reaction Hf(N(CH3)2)2(NH)* → Hf(N(CH3)2)(NH)* + N(CH3)2* on Hf/N-terminated HfN(100) / harmonic transition-state theory on r²SCAN+rVV10//rev-vdW-DF2 (remark: the same calculation in rev-vdW-DF2 missed its lab check on barriers; the program warned about an electronic state) / log10 of the forward rate constant in s⁻¹ (200 °C) -2.8 / log10 of the forward rate constant in s⁻¹ (300 °C) 0.0 / log10 of the forward rate constant in s⁻¹ (400 °C) 2.0 / log10 of the backward rate constant in s⁻¹ (300 °C, per site at unit coverages) 2.5
bare Cu(111), reaction MoCl5 → MoCl4* + Cl* at a full inhibitor layer of pyridine (bound by pyridine → C5H4N* + ½ H2; 4.7 per nm²), 1.48 nm² cell / r²SCAN+rVV10 (remark: not checked against measurements; from a constrained structure, not a true saddle; the adsorbed precursor is ionized, so this holds only at about one per cell; the inhibitors move aside, over an unknown barrier; the top may be a constrained point on the way into the layer) / activation barrier (from the adsorbed state) 1.08 eV